First-principles data

Within transition-state theory on optB88-vdW//r2SCAN+rVV10, the reaction N-H* + HfCl4 → N-HfCl3* + HCl at a full inhibitor layer of butanoic acid (bound by nPrCOOH + NH2* → C4H7O2* + NH3; 4.3 per nm²), less one molecule per cell, on amorphous Si3N4 surface with 4.3 NH2 nm⁻² and 4.3 NH nm⁻² (A = 1.16 nm², P = 10 Pa) (remark: not checked against measurements; its edge-sharing tetrahedra may be unusually reactive; one patch of a glass that a learned potential made; the slab has a lower form; with estimated vibrations) is found to have a log10(r_net / s⁻¹) per site at 150 °C, competing reactions neglected of -6.5, a log10(r_net / s⁻¹) per site at 250 °C, competing reactions neglected of -2.8 and a log10(r_net / s⁻¹) per site at 350 °C, competing reactions neglected of -1.9.
Within optB86b-vdW on r2SCAN geometries, dissolved W in TiC (Fm-3m) (rich limits set by the pure elements or spontaneous vacancies, ignoring other compounds) (remark: not checked against measurements; a lower, disordered structure isn't counted; this route is in doubt) is found to have an equilibrium interstitial diffusion activation energy Q in the Ti-rich limit, measured from its lowest-energy site of 10.90 eV and an equilibrium interstitial diffusion activation energy Q in the C-rich limit, measured from its lowest-energy site of 11.76 eV.
Within ωB97M-V//ωB97X-D3(BJ), the gas-phase dissociative ionization e⁻ + Si(nPr)F3 → Si(nPr)F2 + F⁺ + 2 e⁻ (remark: not checked against measurements) is found to have an E_th (thermochemical, 0 K) of 24.50 eV.
an m-Hf0.5Zr0.5O2 (101) slab in vacuum (P21/c, 5 cation layers) (Hf and Zr ordered on alternating planes, unpassivated) was studied in r2SCAN+rVV10 (remark: not checked against measurements), where its ECoN in cation layer 1 (numbered from the side with the higher vacuum level) equals 4.7, its ECoN in cation layer 2 (numbered from the side with the higher vacuum level) equals 5.3, its ECoN in cation layer 3 (numbered from the side with the higher vacuum level) equals 6.6, its ECoN in cation layer 4 (numbered from the side with the higher vacuum level) equals 5.9 and its ECoN in cation layer 5 (numbered from the side with the higher vacuum level) equals 4.8.
The band of the bend of NH bonded to three Ga (12 modes per cell) on GaN(10-10), with one F on each top Ga and one H on each top N (in-plane cell area of 1.0 nm²) was studied in PBEsol (remark: not checked against measurements), where its infrared intensity I_⊥ (per cell, field perpendicular to the surface plane) equals 8.4 km/mol.
An O atom (bonded to 2 In, 1 Ga and 1 Zn; 3.31 Å from the defect) at an O vacancy holding one H (charge +1; as H on metal; the missing O was bonded to 2 In and 2 Zn; nearest metals In at 2.1 Å, In at 2.3 Å, Zn at 2.5 Å, Zn at 3.1 Å and In at 3.7 Å) in non-crystalline In–Ga–Zn oxide with [In]:[Ga]:[Zn] = 2:1:2 was studied in r2SCAN (remark: such values missed their lab check; a learned potential made the glass), where its ¹⁷O C_Q equals -1.45 MHz and its quadrupole asymmetry parameter η equals 0.73.
Within r2SCAN-D4//ωB97X-D3(BJ), the reactant complex of the gas-phase protolysis Zn(CH3)2 + N2H4 → Zn(NH2NH)(CH3) + CH4 (singlet) (remark: not checked against measurements) is found to have an enthalpy at 298 K with respect to the infinitely separated reactants of -39.9 kJ mol⁻¹.
Within r2SCAN, P at the Σ9 (221)[1-10] symmetric tilt grain boundary in fcc Ir (one solute atom per 0.89 nm²) (remark: only its sign was checked against measurements) is found to have a Rice-Wang ΔW_sep per solute, most favorable free-surface site on either side of the fracture (< 0 embrittling) of -1.53 eV and a ΔW_sep (solute at its lowest-energy fracture-surface site) of -0.28 J/m².